First-principles data

Al3CuNi2 (space group Imma)
functional: BEEF-vdW
density of states within about 0.4 eV of the Fermi level: 0.405 states/eV per atom
energy of mixing from AlCu and AlNi in the P6/mmm structure: -10.56 meV/atom

Zr$_6$MnFe$_2$Rh$_3$ (space group #65)
functional: DFT-PBEsol
remark: doubtful: it relaxed to a cell whose proportions differ from the given one's by over 8%
density of states within about 0.4 eV of the Fermi level: 0.695 states/eV per atom
spin polarisation near the Fermi level: 23.11 %
highest zone-centre vibration of the computed cell: 253.0 cm⁻¹
largest spin moment on one atom: 0.922 μB
energy of mixing from Zr2MnRh and Zr2FeRh in the P4/mmm structure: 5.185 meV/atom

Sc$_3$In$_3$SnGe$_2$Al$_3$ (space group #2)
functional: DFT (r2SCAN)
density of states within about 0.4 eV of the Fermi level: 0.388 states/eV per atom
highest zone-centre vibration of the computed cell: 265.0 cm⁻¹
energy of mixing from ScInSnAl and ScInGeAl in the Pmmm structure: 5.947 meV/atom

TaTi$_2$Mo$_9$ (space group #71)
functional: DFT (r2SCAN)
density of states within about 0.4 eV of the Fermi level: 0.677 states/eV per atom
highest zone-centre vibration of the computed cell: 295.9 cm⁻¹
energy of mixing from TaMo3 and TiMo3 in the Fm-3m structure: -3.366 meV/atom

ZrCuAl (space group #74)
functional: AM05
remark: doubtful: a missing or small moment may come from starting with too little spin, or none
density of states within about 0.4 eV of the Fermi level: 0.959 states/eV per atom
largest spin moment on one atom: 0.000 μB

YZr$_4$O$_9$ (space group #1), pressurized to 5 GPa
functional: hybrid DFT (HSE06)
density of states within about 0.4 eV of the Fermi level: 0.177 states/eV per atom

Ta2Nb2Co (space group I4/mmm)
functional: vdW-DF-C09
density of states within about 0.4 eV of the Fermi level: 0.912 states/eV per atom

cubic Ti$_2$C
functional: hybrid DFT (HSE06)
density of states within about 0.4 eV of the Fermi level: 0.351 states/eV per atom

RuIr$_2$ (space group #63), same cell size and shape as RuCu$_2$
functional: DFT (r2SCAN)
density of states within about 0.4 eV of the Fermi level: 0.834 states/eV per atom
Drude plasma energy (mean over directions): 9.106 eV
resistivity times mean free path, ρλ (mean over directions): 4.307 10⁻¹⁶ Ω m²

TiCoGe (space group #187)
functional: DFT-PBEsol
density of states within about 0.4 eV of the Fermi level: 0.817 states/eV per atom
spin polarisation near the Fermi level: 1.39 %
highest zone-centre vibration of the computed cell: 312.7 cm⁻¹
largest spin moment on one atom: 0.173 μB

Ca3Pb6BiSb2 (space group C2/m), on the lattice of Ca3In6BiSb2
functional: TM
density of states within about 0.4 eV of the Fermi level: 0.469 states/eV per atom

Ta$_2$Nb$_2$Fe (space group #139)
functional: DFT (r2SCAN)
density of states within about 0.4 eV of the Fermi level: 0.839 states/eV per atom
spin polarisation near the Fermi level: 1.45 %
largest spin moment on one atom: 1.720 μB

Ga3N2As (space group P3m1), -2% biaxial strain in the (10-10) plane
functional: hybrid DFT (HSE06)
density of states within about 0.4 eV of the Fermi level: 0.049 states/eV per atom
energy relative to the unstrained cell: 10.06 meV/atom
mean in-plane stress, positive in tension: -5.590 GPa

HfTa2Cu (space group P4/mmm)
functional: hybrid DFT (HSE06)
density of states within about 0.4 eV of the Fermi level: 0.776 states/eV per atom
highest zone-centre vibration of the computed cell: 182.3 cm⁻¹

La$_4$SnS$_3$ (space group #139)
functional: hybrid DFT (HSE06)
density of states within about 0.4 eV of the Fermi level: 0.346 states/eV per atom
shear modulus (Hill average): 40.67 GPa
Young's modulus (Hill average): 102.3 GPa
elastic constant C11: 165.2 GPa
elastic constant C12: 19.53 GPa
elastic constant C13: 21.10 GPa

Sc6CoNi3Zn2 (space group I4mm), +1.6% biaxial strain in the (001) plane
functional: hybrid DFT (HSE06)
density of states within about 0.4 eV of the Fermi level: 0.498 states/eV per atom
energy relative to the unstrained cell: 5.102 meV/atom
mean in-plane stress, positive in tension: 3.066 GPa

FeGa2 (space group Fm-3m)
functional: HSEsol
remark: not the ground state; doubtful
density of states within about 0.4 eV of the Fermi level: 0.526 states/eV per atom
shear modulus (Hill average): 47.18 GPa
Young's modulus (Hill average): 127.2 GPa
highest zone-centre vibration of the computed cell: 274.7 cm⁻¹
Poisson's ratio (Hill average): 0.348
longitudinal speed of sound in a polycrystal: 5.176 km/s

Co$_6$In$_2$CN (space group #225)
functional: PBEsol+SOC
density of states within about 0.4 eV of the Fermi level: 0.902 states/eV per atom
largest spin moment on one atom: 0.762 μB
largest orbital moment on one atom, in size: 0.040 μB

Pt4S2Se5Te (space group P3m1), +1% biaxial strain in the (0001) plane
functional: r2SCAN+D3(BJ)
density of states within about 0.4 eV of the Fermi level: 0.256 states/eV per atom
energy relative to the unstrained cell: 2.182 meV/atom
mean in-plane stress, positive in tension: 1.709 GPa

RuAl$_5$ (space group #140)
functional: DFT (r2SCAN)
density of states within about 0.4 eV of the Fermi level: 0.419 states/eV per atom

Sc$_3$HfZr$_2$P$_6$ (space group #12)
functional: DFT-PBEsol
density of states within about 0.4 eV of the Fermi level: 0.353 states/eV per atom
shear modulus (Hill average): 76.83 GPa
Young's modulus (Hill average): 191.3 GPa
highest zone-centre vibration of the computed cell: 356.6 cm⁻¹
energy of mixing from ScHfP2 and ScZrP2 in the R-3m structure: -0.25 meV/atom
Poisson's ratio (Hill average): 0.245

Zr$_2$TaRh (space group #65)
functional: HSEsol
density of states within about 0.4 eV of the Fermi level: 0.634 states/eV per atom

antiperovskite La$_3$AlC
functional: LAK
density of states within about 0.4 eV of the Fermi level: 0.593 states/eV per atom

NiAgBi2 (space group P-3m1)
functional: WC
density of states within about 0.4 eV of the Fermi level: 0.427 states/eV per atom

BePbSb$_2$ (space group #122)
functional: DFT (r2SCAN)
density of states within about 0.4 eV of the Fermi level: 0.137 states/eV per atom
highest zone-centre vibration of the computed cell: 468.9 cm⁻¹

ordered Mo$_{0.5}$W$_{0.5}$Co$_3$ (space group #65)
functional: PBEsol+SOC
density of states within about 0.4 eV of the Fermi level: 1.119 states/eV per atom
largest spin moment on one atom: 0.937 μB
largest orbital moment on one atom, in size: 0.058 μB
energy of mixing from MoCo3 and WCo3 in the I4/mmm structure: 0.016 meV/atom

CoPtSi$_4$ (space group #123)
functional: WC
remark: doubtful
density of states within about 0.4 eV of the Fermi level: 0.253 states/eV per atom

Ta3Ga2B2 (space group Immm)
functional: hybrid DFT (HSE06)
density of states within about 0.4 eV of the Fermi level: 0.298 states/eV per atom
highest zone-centre vibration of the computed cell: 861.6 cm⁻¹

Nb$_5$VIn$_2$ (space group #139)
functional: DFT (LDA)
density of states within about 0.4 eV of the Fermi level: 0.663 states/eV per atom
energy of mixing from Nb3In and V3In in the P4/mmm structure: 37.32 meV/atom

BaSrLa2Au8 (space group Immm)
functional: BEEF-vdW
density of states within about 0.4 eV of the Fermi level: 0.606 states/eV per atom

Cr$_2$AlB$_2$ MAB phase
functional: DFT (r2SCAN)
density of states within about 0.4 eV of the Fermi level: 0.566 states/eV per atom
highest zone-centre vibration of the computed cell: 886.4 cm⁻¹

GdPd2In (space group Immm)
functional: DFT-PBEsol
density of states within about 0.4 eV of the Fermi level: 0.602 states/eV per atom
spin polarisation near the Fermi level: -4.12 %
largest spin moment on one atom: 7.008 μB